* CaClO6Tl [P312]: LDA compression modulus 102 GPa